Calculated properties

Q: What does r2SCAN give for Ca6N3HI2 [P-3m1, #164]?
A: The average QTAIM charge of Ca is 1.43 e, the average QTAIM charge of N is -2.04 e, the average QTAIM charge of H is -0.82 e and the average QTAIM charge of I is -0.82 e.

Q: What does r2SCAN+rVV10 give for PtBa2SbN [P4/mmm, #123]?
A: The average QTAIM charge of Ba is 1.33 e, the average QTAIM charge of Pt is -0.09 e, the average QTAIM charge of Sb is -1.38 e and the average QTAIM charge of N is -1.18 e.

Task: estimate the r2SCAN+rVV10 result for SnHgBaSe4 [Ama2, #40].
Answer: average QTAIM charge of Ba 1.50 e, average QTAIM charge of Hg 0.44 e, average QTAIM charge of Sn 1.29 e and average QTAIM charge of Se -0.81 e

Q: What does r2SCAN+rVV10 give for C12H22O4Pb [P-1, #2]?
A: The average QTAIM charge of Pb is 1.51 e, the average QTAIM charge of H is 0.01 e, the average QTAIM charge of C is 0.29 e and the average QTAIM charge of O is -1.27 e.

Q: What does r2SCAN give for CuPt2Hf [P4/mmm, #123]?
A: The average QTAIM charge of Hf is 1.93 e, the average QTAIM charge of Pt is -1.06 e and the average QTAIM charge of Cu is 0.19 e.

Task: estimate the r2SCAN+rVV10 result for C10H12N2O3 [P21, #4].
Answer: average QTAIM charge of C 0.37 e, average QTAIM charge of H 0.23 e, average QTAIM charge of O -1.27 e and average QTAIM charge of N -1.33 e

Q: What does r2SCAN+rVV10 give for H14SiC4N2F6 [P-1]?
A: The average QTAIM charge of N is -1.12 e, the average QTAIM charge of H is 0.24 e, the average QTAIM charge of Si is 3.41 e, the average QTAIM charge of C is 0.16 e and the average QTAIM charge of F is -0.87 e.

Task: estimate the r2SCAN result for MnTi2Te4 [C2/m].
Answer: average QTAIM charge of Mn 0.96 e, average QTAIM charge of Ti 1.42 e and average QTAIM charge of Te -0.95 e

Q: What does r2SCAN give for CaLa2Cu2Al7 [R-3m]?
A: The average QTAIM charge of Ca is 1.37 e, the average QTAIM charge of La is 1.07 e, the average QTAIM charge of Cu is -1.77 e and the average QTAIM charge of Al is 0.00 e.

Q: What does r2SCAN+rVV10 give for TaBa3As3O [Pnma, #62]?
A: The average QTAIM charge of Ba is 1.41 e, the average QTAIM charge of Ta is 1.75 e, the average QTAIM charge of As is -1.55 e and the average QTAIM charge of O is -1.30 e.

Q: What does r2SCAN give for LaNiN3 [C2/m]?
A: The average QTAIM charge of La is 1.84 e, the average QTAIM charge of Ni is 0.48 e and the average QTAIM charge of N is -0.78 e.

Task: estimate the r2SCAN+rVV10 result for PbCsBr2Cl [Cmcm, #63].
Answer: average QTAIM charge of Cs 0.85 e, average QTAIM charge of Pb 1.25 e, average QTAIM charge of Br -0.68 e and average QTAIM charge of Cl -0.73 e